Simulation summary

β-Ga$_2$O$_3$, nearest-neighbor Li$_{\mathrm{Ga}}$–Hf$_{\mathrm{Ga}}$ pair, charge +1, spin 1, on the Ga site with 4 O at a mean 1.84 Å and the Ga site with 6 O at a mean 2.00 Å, about C1 symmetry, nucleus: Ga with 6 O at 1.93 to 2.06 Å, 2.01 Å from the atom with the most spin; PBEsol on HSE06 geometries; quadrupole coupling eQVzz/h of ⁶⁹Ga: 10.6 MHz; net spin on the atom (in its Voronoi cell): -0.006 electrons
hexagonal GaN, nearest-neighbor O$_{\mathrm{N}}$–Li$_{\mathrm{Ga}}$ pair, charge +1, spin 1, about C1 symmetry, nucleus: Ga with 4 N at 1.93 to 1.95 Å, 1.95 Å from the atom with the most spin, the 2nd highest in isotropic coupling's size of 3 such; HSE06; quadrupole coupling eQVzz/h of ⁶⁹Ga: 14.2 MHz; field-gradient asymmetry η: 0.26; net spin on the atom (in its Voronoi cell): -0.005 electrons; net s spin on the atom (in its PAW sphere): -0.006 electrons; net p spin on the atom (in its PAW sphere): -0.009 electrons; net d spin on the atom (in its PAW sphere): 0.009 electrons
GaInO$_4$Zn in No. 10, nearest-neighbor N$_{\mathrm{O}}$–N$_{\mathrm{O}}$ pair, Ga and Zn ordered in rows, charge -1, spin 1/2, on the O site with 2 Ga and 2 Zn at a mean 2.03 Å and the O site with 2 Ga and 2 Zn at a mean 2.03 Å, about C1 symmetry, nucleus: Ga with 4 O at 1.87 to 2.19 Å and 1 N at 1.91 Å, 1.91 Å from the atom with the most spin; PBEsol on HSE06 geometries; quadrupole coupling eQVzz/h of ⁶⁹Ga: -21.4 MHz; net spin on the atom (in its Voronoi cell): -0.004 electrons
alpha-Al2O3 in R-3c, Ga on Al's site next to La on Al's site, charge +2, spin 1, about C1 symmetry, nucleus: Ga with 5 O at 1.82 to 2.13 Å, part of the defect, 2.37 Å from the atom with the most spin; r2SCAN on HSE06 geometries; quadrupole coupling eQVzz/h of ⁶⁹Ga: 28.8 MHz; net spin on the atom (in its Voronoi cell): -0.004 electrons